{"compound": "RuMnTaHf", "space_group": "P4mm", "method": "r²SCAN", "number of 4d electrons per ruthenium atom in filled states": 7.3, "occupied Ru 4d band centre relative to E_F [eV]": -3.19}
{"compound": "SnBeRbBr₅", "space_group": "C2/c", "method": "r2SCAN+rVV10", "d_NN(Be–Br) [Å]": 2.20, "d_NN(Sn–Br) [Å]": 2.82, "d_NN(Rb–Br) [Å]": 3.26}